First-principles data

When melilite-type Ba₂ZnGe₂O₇ (101) is calculated with band alignment in G0W0 (on r2SCAN's bands) (remark: about 1.2 eV less on a face of like energy), the barrier for electrons from CdTe by G0W0 at the most stable face is 3.01 eV.